Calculated properties

Within DFT (PBEsol), CrMoPt6 (P-6m2) is found to have an aggregate shear-wave velocity V_S of 2.235 km s⁻¹ and a Debye temperature from elastic wave velocities of 305.0 K.